{"compound": "(Bi, Sc) co-substituted perovskite BaTiO3 (2 Bi on Ba sites and 2 Sc on Ti sites per 8 formula units)", "system": "single quasirandom atomic arrangement, relaxed to σij = 0", "method": "LDA", "remark": "not checked against measurements", "total energy relative to the perovskite end members (0.75 BaTiO3 + 0.25 BiScO3) [meV per formula unit]": 69.5}